| formula | symmetry | case | functional | calculated band gap [eV] |
|---|---|---|---|---|
| MnLaOTe2 | C2/m | - | r²SCAN | 0.0 |
| Lu6TeO12 | R-3 | on the lattice of Bi6TeO12 | HLE16 | 2.5 |
| dicobalt phosphide | Fm-3m | - | LDA | 0.0 |
| SnVS3Se | Ima2 | +2% biaxial strain in the (001) plane | HSE03 | 0.0 |